Simulation summary

Sc2Pt4AlSi (space group Amm2), (010) surface, 7.1 Å film by DFT-r2SCAN → electronic DOS in a window of about ±0.2 eV centered on the Fermi energy 0.427 states/eV per atom
Sn2Se3 (space group R-3m) by rVV10 → lowest zone-center optical phonon frequency (negative if imaginary) 44.23 cm-1